* zinc-blende aluminum arsenide (F-43m, cubic), under uniaxial strain of -3% in the [110] direction: GFN1-xTB (tight binding) strain energy per atom 5.110 meV/atom, applied uniaxial stress (σ > 0 for tension) -2.583 GPa